Relaxed structures from a DFT study of interstitial O near the interface of Al2SiO5 on GaN(0001)

They can include metastable forms and reference structures, such as a clean host or a free molecule. Learned potentials proposed many of the starting structures, and made any amorphous part.

A periodic cell (Al30Ga75H4N75O77Si15, charge -2), relaxed in r2SCAN:
276
Lattice="11.4785 0 0 -0.4415 11.47 0 0.5053 -0.5656 23.5528" pbc="T T T"
N 11.173 4.833 0.034
N 4.987 6.303 0.007
N 7.241 8.595 0.046
N 1.035 10.172 0.012
N 10.289 7.922 0.1
N 9.408 10.905 0.061
N 8.104 5.603 0.191
Ga 8.514 0.789 0.442
Ga 5.454 1.527 0.404
Ga 7.661 3.757 0.54
Ga 4.508 4.533 0.515
Ga 3.645 7.546 0.506
Ga 5.869 9.847 0.523
Ga 2.277 2.202 0.598
Ga 10.754 3.048 0.622
Ga 1.46 5.294 0.575
Ga 6.694 6.835 0.65
Ga 2.855 10.581 0.554
Ga 9.884 6.083 0.683
Ga 0.615 8.365 0.653
Ga 8.923 9.135 0.718
Ga -0.296 11.427 0.665
N 5.431 1.474 2.415
N 8.5 0.72 2.454
N 7.629 3.757 2.522
N 4.529 4.507 2.518
N 3.636 7.587 2.524
N 5.866 9.906 2.506
N 2.787 10.644 2.525
N 0.124 -0.062 2.599
N 2.325 2.209 2.553
N 10.734 3.002 2.588
N 1.471 5.301 2.552
N 9.853 6.08 2.631
N 6.735 6.834 2.615
N 0.585 8.363 2.591
N 8.957 9.135 2.642
Ga 6.744 0.215 3.129
Ga 3.68 0.954 3.146
Ga 5.859 3.248 3.131
Ga 0.569 1.724 3.221
Ga 8.95 2.49 3.156
Ga 2.78 4.003 3.168
Ga 11.184 4.788 3.198
Ga 8.062 5.547 3.184
Ga 4.955 6.299 3.151
Ga 1.907 7.075 3.206
Ga 10.294 7.862 3.239
Ga 7.167 8.62 3.201
Ga 4.103 9.362 3.153
Ga 1.031 10.148 3.211
Ga 9.376 10.935 3.198
N 6.741 0.203 5.109
N 3.658 0.95 5.121
N 8.951 2.48 5.125
N 5.853 3.244 5.104
N 2.767 3.997 5.137
N 8.062 5.537 5.147
N 4.959 6.3 5.123
N 4.091 9.37 5.126
N 0.568 1.711 5.177
N 11.171 4.772 5.153
N 1.885 7.074 5.162
N 10.285 7.855 5.187
N 7.17 8.615 5.159
N 1.011 10.144 5.168
N 9.388 10.916 5.154
Ga 11.595 -0.069 5.817
Ga 8.502 0.709 5.783
Ga 5.412 1.472 5.763
Ga 2.338 2.219 5.798
Ga 10.715 2.989 5.78
Ga 7.616 3.745 5.758
Ga 4.531 4.52 5.764
Ga 1.457 5.281 5.781
Ga 9.837 6.046 5.758
Ga 6.722 6.814 5.758
Ga 3.66 7.584 5.776
Ga 0.58 8.361 5.811
Ga 8.938 9.129 5.783
Ga 5.845 9.89 5.779
Ga 2.78 10.642 5.799
N 8.511 0.697 7.74
N 5.393 1.472 7.717
N 10.716 2.978 7.738
N 7.612 3.731 7.718
N 4.519 4.521 7.723
N 1.453 5.277 7.73
N 9.841 6.033 7.702
N 6.717 6.806 7.714
N 3.656 7.58 7.723
N 8.936 9.117 7.736
N 5.836 9.884 7.739
N 11.58 -0.081 7.787
N 2.325 2.208 7.77
N 0.581 8.369 7.767
N 2.766 10.632 7.77
Ga 6.728 0.212 8.348
Ga 8.061 5.532 8.305
Ga 10.271 7.826 8.321
Ga 3.656 0.933 8.423
Ga 0.549 1.705 8.408
Ga 8.952 2.481 8.383
Ga 5.833 3.253 8.373
Ga 2.767 4.006 8.396
Ga 11.169 4.764 8.355
Ga 4.95 6.299 8.396
Ga 1.905 7.061 8.374
Ga 7.165 8.591 8.355
Ga 4.078 9.339 8.425
Ga 9.365 10.881 8.432
Ga 1.007 10.155 8.456
N 8.074 5.529 10.233
N 10.278 7.8 10.238
N 6.717 0.24 10.27
N 8.963 2.487 10.349
N 5.816 3.262 10.322
N 11.18 4.75 10.307
N 4.931 6.292 10.348
N 1.897 7.053 10.302
N 7.152 8.572 10.297
N 3.649 0.916 10.396
N 0.537 1.693 10.375
N 2.752 4.004 10.356
N 4.074 9.305 10.381
N 9.328 10.864 10.42
N 0.994 10.181 10.461
Ga 9.836 6.034 10.846
Ga 7.598 3.777 10.884
Ga 6.72 6.775 10.879
Ga 0.551 8.326 10.856
Ga 5.85 9.888 10.892
Ga 8.443 0.714 10.989
Ga 5.405 1.47 10.982
Ga 2.32 2.218 10.95
Ga 10.722 2.995 10.992
Ga 4.513 4.535 11.05
Ga 1.447 5.302 10.964
Ga 8.924 9.011 10.996
Ga 11.513 -0.061 11.078
Ga 3.615 7.534 11.14
Ga 2.821 10.59 11.134
H 9.065 8.632 12.471
O 0.622 8.142 12.63
O 6.064 10.375 12.588
O 7.535 3.772 12.734
O 9.789 5.611 12.681
O 6.833 6.348 12.65
O 2.287 2.071 12.813
O 11.142 0.35 12.95
O 8.363 1.067 12.862
O 5.436 1.758 12.854
O 11.127 3.108 12.891
O 4.156 4.429 12.853
O 1.211 5.377 12.864
O 3.445 7.206 12.931
O 3.32 10.447 12.902
Al 7.1 2.215 13.515
Al 11.143 4.785 13.484
Al 8.187 5.374 13.505
Al 0.663 1.767 13.61
Al 3.873 1.985 13.804
Al 9.528 0.146 13.892
Al 2.278 6.387 13.894
O 8.169 10.044 14.014
Si 0.498 8.626 14.127
Si 6.47 10.04 14.078
Al 6.354 6.989 14.26
Si 4.404 4.619 14.449
O 1.353 9.941 14.429
Si 2.823 10.633 14.423
O 5.935 8.598 14.52
O 8.124 6.96 14.58
O 10.488 8.725 14.62
O 3.208 0.718 14.756
Al 8.813 8.553 14.849
O 8.777 4.409 14.853
O 5.588 5.585 14.885
O 4.399 3.127 15.014
O 1.162 7.339 14.967
O 7.235 2.283 15.195
O 3 5.257 15.179
O 6.032 11.094 15.175
O 0.786 1.856 15.298
O 11.206 5.137 15.259
O 9.772 0.679 15.474
O 3.556 10.185 15.88
Si 9.765 4.68 16.027
Al 0.087 6.665 16.371
O 8.426 9.038 16.422
Al 1.112 0.975 16.706
Si 6.68 2.328 16.677
Al 5.173 11.05 16.689
O 0.763 10.652 16.807
O 10.071 3.333 16.898
O 9.675 6.079 16.89
O 5.499 1.304 17.015
Al 9.51 1.295 17.013
Al 2.767 4.872 17.069
O 11.164 8.126 17.235
O 6.5 3.81 17.264
O 1.454 6.085 17.353
Al 2.63 10.632 17.415
O 1.585 3.362 17.645
O 6.621 6.861 17.552
O 2.593 0.923 17.715
O 7.92 1.706 17.688
O 3.861 6.474 17.657
Si 0.387 9.403 17.813
Si 8.084 9.63 17.834
O 6.49 10.099 17.84
O 11.196 1.345 18.002
O 9.361 -0.415 18.14
Al 11.383 3.234 18.111
O 3.902 3.808 18.086
Al 8.333 6.782 18.06
O 1.999 8.987 18.058
O 4.154 10.705 18.25
Si 5.295 6.825 18.443
Al 2.388 7.263 18.369
Al 2.882 2.432 18.581
Al 5.561 4.013 18.687
O 8.396 8.399 18.841
O 11.248 10.058 19.116
O 11.116 4.53 19.236
O 8.553 5.439 19.175
O 4.864 8.184 19.244
Al 5.329 9.886 19.181
Al 10.669 -0.063 19.273
Al 7.719 1.848 19.54
O 9.339 2.766 19.533
O 5.488 5.584 19.499
O 6.255 2.829 19.821
Si 9.584 4.424 19.798
O 2.064 6.922 19.98
O 7.365 0.223 20.124
O 2.875 2.237 20.318
O 10.532 0.597 20.894
O 5.43 9.997 20.982
O 1.735 -0.325 21.26
O 11.683 2.648 21.328
O 2.11 4.659 21.335
O 9.409 7.267 21.32
O 2.939 9.076 21.307
O 7.922 2.269 21.395
O 9.874 4.291 21.411
O 6.267 7.451 21.365
O 8.064 9.719 21.353
Si 6.857 10.756 21.44
Al 9.759 2.327 21.479
Si 6.565 3.278 21.544
O 4.92 3.917 21.484
O 7.143 4.784 21.522
Al 5.613 5.745 21.493
Si 2.307 6.319 21.46
O 3.973 6.613 21.488
Al 4.606 8.374 21.492
O 0.2 8.753 21.465
Al 0.74 1.022 21.643
Al 3.278 3.369 21.572
Al 11.727 4.39 21.648
O 0.387 6.197 21.557
Al 7.885 8.017 21.679
Si 1.538 9.648 21.778
Si 10.869 7.424 21.902
H 4.057 0.334 22.493
H 9.905 10.262 22.593
H 8.572 5.052 22.716
N 7.237 -0.336 23.212
N 9.556 1.99 23.435
N 6.374 2.756 23.357
N 2.326 6.535 23.388
N 4.154 0.381 23.511
N 1.023 1.137 23.528
N 3.224 3.366 23.5
N 4.644 8.754 23.459

A periodic cell (Al30Ga75H4N75O77Si15, charge -2), relaxed in r2SCAN:
276
Lattice="11.4785 0 0 -0.4415 11.47 0 0.5053 -0.5656 23.5528" pbc="T T T"
N 0.483 1.651 0.03
N 5.013 6.29 0.002
N 1.029 10.137 0.02
N 8.12 5.575 0.146
N 10.311 7.865 0.074
N 7.263 8.613 0.071
N 9.403 10.874 0.074
Ga 5.42 1.531 0.438
Ga 8.501 0.743 0.492
Ga 4.474 4.518 0.464
Ga 1.489 5.245 0.524
Ga 3.662 7.533 0.486
Ga 2.262 2.197 0.597
Ga 10.73 3.014 0.621
Ga 7.617 3.753 0.552
Ga 9.919 6.021 0.621
Ga 6.718 6.832 0.636
Ga 0.629 8.321 0.632
Ga 5.865 9.832 0.555
Ga 2.852 10.558 0.552
Ga 8.962 9.089 0.724
Ga -0.3 11.377 0.688
N 5.418 1.46 2.437
N 8.495 0.695 2.479
N 7.618 3.741 2.521
N 4.519 4.493 2.5
N 1.467 5.279 2.522
N 3.636 7.566 2.514
N 5.865 9.889 2.528
N 2.78 10.624 2.53
N 2.313 2.189 2.557
N 10.713 2.979 2.58
N 9.856 6.046 2.587
N 6.742 6.817 2.602
N 0.588 8.332 2.577
N 8.967 9.105 2.646
N -0.324 11.376 2.618
Ga 6.73 0.2 3.145
Ga 5.84 3.241 3.13
Ga 4.955 6.279 3.132
Ga 3.663 0.934 3.151
Ga 0.558 1.701 3.214
Ga 8.936 2.473 3.164
Ga 2.775 3.987 3.153
Ga 11.184 4.767 3.179
Ga 8.069 5.532 3.171
Ga 1.909 7.046 3.191
Ga 10.3 7.822 3.223
Ga 7.171 8.6 3.2
Ga 4.095 9.339 3.151
Ga 1.029 10.116 3.21
Ga 9.373 10.904 3.214
N 6.729 0.189 5.119
N 3.645 0.933 5.125
N 8.938 2.466 5.127
N 5.843 3.232 5.104
N 2.757 3.984 5.129
N 11.162 4.757 5.14
N 8.059 5.524 5.136
N 4.955 6.287 5.113
N 4.083 9.353 5.126
N 0.554 1.695 5.173
N 1.88 7.057 5.153
N 10.28 7.832 5.176
N 7.165 8.6 5.158
N 1.002 10.122 5.168
N 9.376 10.897 5.165
Ga 11.587 -0.086 5.812
Ga 8.49 0.695 5.785
Ga 5.399 1.46 5.763
Ga 2.326 2.207 5.789
Ga 10.704 2.977 5.772
Ga 7.605 3.737 5.753
Ga 4.52 4.51 5.754
Ga 1.447 5.266 5.772
Ga 9.831 6.031 5.756
Ga 6.715 6.8 5.752
Ga 3.653 7.567 5.769
Ga 0.572 8.34 5.806
Ga 8.933 9.104 5.783
Ga 5.835 9.873 5.778
Ga 2.77 10.623 5.798
N 8.492 0.69 7.739
N 5.379 1.462 7.718
N 10.701 2.972 7.732
N 7.599 3.729 7.713
N 4.506 4.512 7.716
N 1.438 5.269 7.724
N 9.828 6.027 7.703
N 6.707 6.799 7.711
N 3.645 7.57 7.721
N 8.926 9.099 7.738
N 5.823 9.873 7.739
N 11.567 -0.092 7.781
N 2.311 2.198 7.763
N 0.567 8.356 7.764
N 2.752 10.618 7.769
Ga 6.711 0.2 8.35
Ga 11.154 4.758 8.348
Ga 8.048 5.529 8.306
Ga 10.264 7.817 8.334
Ga 3.64 0.921 8.414
Ga 0.533 1.696 8.394
Ga 8.935 2.476 8.374
Ga 5.822 3.245 8.363
Ga 2.753 3.997 8.382
Ga 4.941 6.289 8.389
Ga 1.893 7.053 8.369
Ga 7.151 8.584 8.358
Ga 4.066 9.329 8.427
Ga 9.347 10.872 8.417
Ga 0.993 10.142 8.452
N 8.057 5.535 10.238
N 6.695 0.231 10.276
N 8.942 2.492 10.341
N 5.807 3.257 10.311
N 2.735 3.998 10.343
N 11.158 4.751 10.302
N 4.923 6.283 10.343
N 1.884 7.049 10.299
N 10.271 7.799 10.261
N 7.132 8.576 10.303
N 3.628 0.906 10.386
N 0.514 1.688 10.361
N 4.057 9.302 10.387
N 9.295 10.864 10.395
N 0.971 10.174 10.457
Ga 2.3 2.209 10.926
Ga 7.582 3.783 10.884
Ga 1.431 5.295 10.947
Ga 9.816 6.031 10.857
Ga 6.704 6.78 10.888
Ga 0.546 8.321 10.881
Ga 5.831 9.888 10.916
Ga 11.478 -0.072 11.044
Ga 8.421 0.72 10.977
Ga 5.381 1.468 10.97
Ga 10.702 2.994 10.972
Ga 4.499 4.525 11.029
Ga 8.904 9.019 10.996
Ga 3.608 7.527 11.128
Ga 2.798 10.584 11.14
H 9.05 8.683 12.478
O 5.981 10.368 12.628
O 7.517 3.809 12.738
O 9.767 5.624 12.703
O 6.836 6.419 12.673
O 0.765 8.178 12.66
O 8.301 1.091 12.847
O 5.399 1.781 12.835
O 2.253 2.063 12.789
O 4.173 4.353 12.835
O 1.186 5.396 12.845
O 11.063 0.346 12.894
O 11.099 3.115 12.869
O 3.487 7.163 12.917
O 3.266 10.442 12.915
Al 0.613 1.733 13.533
Al 7.05 2.248 13.488
Al 11.132 4.787 13.475
Al 8.16 5.417 13.53
Al 3.841 2.052 13.775
Al 9.475 0.184 13.885
Al 2.235 6.447 13.856
O 8.117 10.084 14.015
Si 0.508 8.669 14.148
Si 6.426 10.093 14.12
Al 6.337 7.049 14.289
Si 4.375 4.661 14.421
Si 2.825 10.67 14.449
O 10.471 8.777 14.529
O 1.359 9.97 14.515
O 8.108 7.023 14.623
O 5.924 8.655 14.622
O 3.267 0.76 14.757
O 8.698 4.457 14.908
O 5.569 5.614 14.854
Al 8.809 8.618 14.869
O 4.29 3.183 15.046
O 1.137 7.355 14.984
O 2.965 5.3 15.111
O 6.431 -0.283 15.2
O 0.694 1.642 15.193
O 6.995 2.344 15.17
O 11.181 5.131 15.252
O 9.585 0.788 15.449
O 3.583 10.218 15.906
Si 9.74 4.714 16.04
Al 0.14 6.654 16.408
O 8.577 9.237 16.426
Al 5.611 -0.4 16.727
Al 1.285 1.135 16.691
Si 6.609 2.447 16.684
O 10.02 3.351 16.908
Al 2.641 4.599 16.877
O 9.737 6.097 16.937
O 0.805 10.72 16.892
Al 9.484 1.347 17.023
O 1.525 3.232 17.098
O 5.36 1.464 17.212
O 6.521 3.934 17.252
O 1.549 6.007 17.337
O 11.235 8.136 17.252
Al 2.651 10.587 17.442
O 2.759 0.907 17.63
O 7.81 1.699 17.603
O 4.028 6.802 17.686
O 6.775 6.916 17.681
Si 8.147 9.727 17.848
O 6.536 10.169 17.802
Al 11.504 3.208 17.911
Si 0.404 9.446 17.851
O 11.25 1.388 17.964
O 3.915 3.818 17.959
O 2.013 8.992 18.106
O 9.353 -0.268 18.231
Al 8.472 6.81 18.199
Al 2.455 7.239 18.343
O 4.201 10.757 18.293
Al 3.867 2.013 18.389
Si 5.408 7.027 18.521
Al 5.544 4.21 18.647
O 8.508 8.495 18.841
O 11.204 10.103 19.135
Al 10.767 0.092 19.247
O 11.248 4.259 19.243
O 8.8 5.428 19.273
Al 5.48 10.128 19.294
Al 7.574 1.801 19.448
O 5.114 8.376 19.402
O 9.177 2.666 19.499
O 5.508 5.708 19.533
O 6.227 2.924 19.718
Si 9.696 4.227 19.77
O 7.125 0.135 20.017
O 2.086 6.967 19.973
O 3.607 2.065 20.096
O 10.656 0.87 20.889
O 5.355 10.085 21.15
O 2.28 4.732 21.238
O 1.715 -0.38 21.27
O 1.259 2.631 21.297
O 9.401 7.316 21.325
O 2.958 9.051 21.34
O 8.029 9.823 21.349
O 7.724 2.071 21.353
Al 3.186 3.199 21.378
O 10.089 3.906 21.371
Si 2.433 6.346 21.419
O 6.341 7.453 21.426
Al 9.492 2.188 21.529
Si 6.454 3.25 21.514
O 4.886 3.927 21.503
O 7.173 4.698 21.494
Al 5.659 5.747 21.51
O 0.303 6.061 21.474
O 4.058 6.672 21.478
Al 4.662 8.408 21.465
O 0.243 8.664 21.451
Si 6.784 10.814 21.513
Al 0.471 4.253 21.565
Al 0.844 1.02 21.711
Al 7.915 8.1 21.715
Si 1.545 9.596 21.786
Si 10.888 7.337 21.866
H 4.07 0.323 22.503
H 9.908 10.227 22.608
H 8.524 5.017 22.675
N 7.228 -0.317 23.27
N 2.343 6.51 23.342
N 9.503 1.947 23.434
N 6.355 2.742 23.359
N 3.227 3.321 23.45
N 4.137 0.36 23.524
N 11.714 4.19 23.525
N 4.656 8.741 23.481

A periodic cell (Al30Ga75H4N75O77Si15, charge -2), relaxed in r2SCAN:
276
Lattice="11.4785 0 0 -0.4415 11.47 0 0.5053 -0.5656 23.5528" pbc="T T T"
N 0.457 1.652 0.041
N 4.989 6.274 0.002
N 1.019 10.138 0.02
N 10.307 7.869 0.078
N 7.248 8.602 0.075
N 9.387 10.877 0.078
N 8.115 5.584 0.18
Ga 8.489 0.75 0.493
Ga 5.409 1.514 0.484
Ga 1.464 5.255 0.53
Ga 3.648 7.535 0.481
Ga 2.841 10.562 0.541
Ga 2.236 2.199 0.605
Ga 10.701 3.018 0.599
Ga 7.655 3.771 0.649
Ga 4.423 4.548 0.584
Ga 9.914 6.038 0.642
Ga 6.693 6.831 0.644
Ga 0.625 8.326 0.633
Ga 5.856 9.828 0.554
Ga 8.948 9.089 0.722
Ga -0.314 11.375 0.688
N 8.482 0.704 2.483
N 5.406 1.463 2.465
N 1.45 5.286 2.531
N 3.624 7.572 2.516
N 5.853 9.895 2.527
N 2.769 10.631 2.525
N 2.298 2.195 2.566
N 10.693 2.984 2.571
N 7.616 3.751 2.582
N 4.497 4.506 2.563
N 9.844 6.058 2.603
N 6.723 6.82 2.613
N 0.578 8.339 2.579
N 8.953 9.11 2.646
N -0.337 11.378 2.619
Ga 6.721 0.2 3.158
Ga 3.645 0.937 3.163
Ga 0.538 1.706 3.209
Ga 8.934 2.471 3.191
Ga 5.827 3.245 3.16
Ga 2.743 3.99 3.18
Ga 11.167 4.77 3.181
Ga 8.059 5.552 3.198
Ga 4.94 6.3 3.164
Ga 1.896 7.053 3.196
Ga 10.292 7.835 3.228
Ga 7.158 8.607 3.202
Ga 4.081 9.348 3.151
Ga 1.02 10.122 3.21
Ga 9.361 10.908 3.213
N 6.717 0.193 5.128
N 3.632 0.94 5.133
N 8.928 2.469 5.144
N 5.829 3.239 5.124
N 2.74 3.989 5.144
N 11.149 4.761 5.141
N 4.941 6.3 5.134
N 4.07 9.363 5.127
N 0.54 1.702 5.169
N 8.046 5.536 5.153
N 1.869 7.065 5.157
N 10.27 7.842 5.179
N 7.15 8.609 5.16
N 0.993 10.131 5.167
N 9.364 10.903 5.164
Ga 11.576 -0.079 5.811
Ga 8.479 0.696 5.793
Ga 5.386 1.464 5.773
Ga 2.309 2.211 5.796
Ga 10.696 2.982 5.779
Ga 7.595 3.744 5.762
Ga 4.503 4.519 5.766
Ga 1.432 5.276 5.777
Ga 9.823 6.04 5.757
Ga 6.703 6.812 5.763
Ga 3.638 7.582 5.782
Ga 0.562 8.351 5.808
Ga 8.92 9.112 5.782
Ga 5.819 9.878 5.788
Ga 2.758 10.631 5.804
N 8.48 0.693 7.743
N 5.368 1.468 7.724
N 10.691 2.978 7.732
N 7.588 3.736 7.716
N 4.492 4.522 7.723
N 1.428 5.279 7.723
N 9.819 6.035 7.698
N 6.694 6.807 7.714
N 3.633 7.588 7.731
N 8.912 9.106 7.732
N 11.557 -0.084 7.778
N 2.297 2.205 7.764
N 0.56 8.369 7.764
N 5.803 9.878 7.75
N 2.742 10.63 7.772
Ga 11.144 4.766 8.344
Ga 8.038 5.537 8.302
Ga 10.254 7.826 8.322
Ga 6.699 0.204 8.354
Ga 3.626 0.932 8.418
Ga 0.522 1.702 8.399
Ga 8.925 2.481 8.37
Ga 5.809 3.253 8.364
Ga 2.738 4.004 8.385
Ga 4.928 6.302 8.391
Ga 1.881 7.06 8.37
Ga 7.14 8.59 8.358
Ga 9.34 10.875 8.414
Ga 4.044 9.345 8.451
Ga 0.986 10.157 8.457
N 8.048 5.543 10.228
N 10.265 7.808 10.241
N 6.685 0.231 10.28
N 8.932 2.494 10.33
N 5.796 3.263 10.31
N 2.719 4.002 10.343
N 11.15 4.76 10.288
N 4.909 6.299 10.337
N 1.875 7.054 10.294
N 7.124 8.578 10.298
N 3.617 0.924 10.385
N 0.502 1.696 10.361
N 4.026 9.328 10.425
N 9.293 10.863 10.386
N 0.972 10.195 10.461
Ga 9.811 6.043 10.84
Ga 2.285 2.218 10.935
Ga 7.576 3.79 10.869
Ga 1.416 5.303 10.948
Ga 6.693 6.783 10.885
Ga 0.538 8.335 10.857
Ga 5.825 9.886 10.908
Ga 11.469 -0.064 11.048
Ga 8.422 0.718 10.958
Ga 5.371 1.474 10.962
Ga 10.688 3.009 10.961
Ga 4.487 4.537 11.017
Ga 8.901 9.019 10.986
Ga 3.591 7.532 11.135
Ga 2.784 10.628 11.181
H 9.062 8.661 12.458
O 0.775 8.24 12.625
O 5.92 10.293 12.634
O 7.518 3.792 12.717
O 9.767 5.648 12.673
O 6.816 6.39 12.658
O 8.291 1.043 12.821
O 5.381 1.755 12.834
O 2.233 2.017 12.799
O 11.082 3.137 12.843
O 4.133 4.435 12.807
O 1.18 5.402 12.838
O 11.047 0.341 12.894
O 3.469 7.219 12.928
O 3.214 10.807 13.008
Al 0.553 1.755 13.536
Al 7.058 2.221 13.452
Al 11.113 4.805 13.483
Al 8.167 5.403 13.509
Al 3.806 1.926 13.767
Al 9.45 0.133 13.879
Al 2.275 6.396 13.86
O 8.112 10.01 13.987
Si 0.519 8.63 14.135
Si 6.421 10.024 14.109
Al 6.32 6.998 14.287
Si 4.381 4.604 14.401
O 10.478 8.69 14.509
O 1.362 9.926 14.547
O 8.091 6.976 14.599
O 5.904 8.6 14.635
Si 2.758 10.72 14.559
O 8.81 4.461 14.842
O 5.579 5.548 14.846
Al 8.815 8.554 14.848
O 1.184 7.336 14.949
O 3.016 0.834 14.957
O 4.307 3.103 14.957
O 7.157 2.318 15.115
O 2.989 5.253 15.12
O 6.476 -0.323 15.163
O 0.608 1.754 15.205
O 11.229 5.176 15.246
O 9.601 0.667 15.455
O 3.618 10.308 15.935
Si 9.792 4.739 16.028
Al 1.797 1.355 16.376
Al 0.165 6.7 16.393
O 8.575 9.1 16.426
Si 6.722 2.415 16.617
Al 5.69 -0.376 16.711
O 10.044 3.407 16.904
Al 2.65 4.629 16.911
O 9.765 6.151 16.907
O 0.978 10.862 16.907
Al 9.534 1.199 17.042
O 5.465 1.419 17.007
O 1.563 3.218 17.044
O 6.626 3.946 17.105
O 11.349 8.244 17.167
O 1.555 6.038 17.342
Al 2.734 10.713 17.543
O 7.886 1.673 17.593
O 2.96 1.045 17.686
O 4.029 6.796 17.696
O 6.768 6.882 17.659
Si 0.504 9.556 17.796
Si 8.168 9.646 17.836
O 6.565 10.109 17.781
Al 11.516 3.118 17.862
O 3.936 3.847 17.921
O 11.067 1.413 18.085
O 2.096 9.063 18.126
O 9.369 -0.384 18.21
Al 8.476 6.785 18.161
Al 2.46 7.287 18.34
O 4.303 10.829 18.337
Al 5.593 4.227 18.458
Si 5.415 7.004 18.52
Al 4.129 2.042 18.595
O 8.505 8.435 18.863
O 11.264 10.144 19.094
O 11.237 4.165 19.228
O 8.803 5.416 19.241
Al 10.745 0.081 19.255
O 5.882 2.657 19.257
Al 5.546 10.097 19.287
Al 7.419 1.812 19.404
O 5.126 8.354 19.404
O 5.545 5.652 19.504
O 9.007 2.695 19.609
Si 9.685 4.207 19.745
O 7.199 0.109 20.023
O 2.08 6.974 19.965
O 3.508 1.976 20.226
O 10.58 0.863 20.913
O 5.375 10.066 21.14
O 2.283 4.713 21.242
O 1.662 -0.382 21.291
O 7.495 2.109 21.343
O 9.395 7.27 21.343
O 2.949 9.063 21.341
O 1.205 2.636 21.358
Al 3.154 3.165 21.431
O 10.062 3.923 21.367
Si 2.409 6.331 21.403
O 6.333 7.425 21.424
O 0.228 8.657 21.449
O 8.035 9.79 21.383
Al 9.378 2.213 21.475
O 4.926 3.813 21.501
O 7.16 4.684 21.534
Al 5.645 5.73 21.462
O 0.324 6.061 21.475
O 4.047 6.651 21.456
Al 4.649 8.399 21.451
Si 6.796 10.793 21.517
Al 0.439 4.245 21.561
Al 0.782 1.02 21.711
Al 7.91 8.066 21.714
Si 1.527 9.597 21.78
Si 6.444 3.282 21.854
Si 10.886 7.327 21.868
H 4.07 0.358 22.507
H 9.888 10.233 22.612
H 8.549 5.012 22.709
N 7.217 -0.31 23.272
N 2.336 6.511 23.341
N 9.447 1.961 23.406
N 4.13 0.375 23.531
N 6.358 2.778 23.548
N 3.219 3.334 23.484
N 11.689 4.202 23.535
N 4.647 8.741 23.474
